Computed values

* a-InGaZnO4 (cooling rate 3 K/ps), O atom (bonded to 1 In, 1 Ga and 1 Zn at 1.87 to 2.04 Å), melt-quench model no. 2, without defects: r2SCAN (remark: such values missed their lab check; a learned potential made the glass) quadrupole coupling C_Q of ¹⁷O 5.73 MHz, field-gradient asymmetry η 0.27